Task: estimate the PBEsol ΔSCF on r2SCAN+rVV10 geometries result for a Hf atom (in ClHf; bonded to Cl, and to 4 O of the surface) of the adsorbed product of the step O-H* + (O)2HfCl2* → (O)3HfCl* + HCl (earlier: HfCl4 binds at O-H and loses Cl as HCl, then the grafted group loses Cl as HCl to another O-H) on HfO2(001) (monoclinic, hydroxylated, bridging OH at 7.6 nm⁻²) (coverage 0.95 per nm²) (remark: not checked against measurements; the product may have lower forms; less sure for a transition metal in a compound).
Answer: Hf 4f7/2 chemical shift referenced to the hafnium atom bonded to 4 Cl in the free HfCl4 molecule -3.18 eV